Simulation summary

| formula | symmetry | functional | computed band gap [eV] |
|---|---|---|---|
| ordered Cd<sub>0.4</sub>Zn<sub>0.6</sub>S<sub>0.4</sub>Se<sub>0.6</sub> | R3m, No. 160 | HISS | 2.16 |